DFT results

Formula; System; Theory; Remark; Quadrupole coupling constant C_Q of ¹¹⁵In [MHz]; Quadrupole asymmetry parameter η
reduced-density amorphous InGaZnO4 (ρ = 5.53 g cm⁻³); "In atom (bonded to 4 O; 3.39 Å from the defect) at an O vacancy (charge 0; the missing O was bonded to 1 In, 1 Ga and 1 Zn; nearest metals Zn at 2.2 Å, In at 2.2 Å, Ga at 2.6 Å, Zn at 3.2 Å and Zn at 3.3 Å)"; r2SCAN; "such values missed their lab check, which had only other elements; a learned potential made the glass; it may ionize in a larger cell; the sign means little, as η is near 1"; 283; 1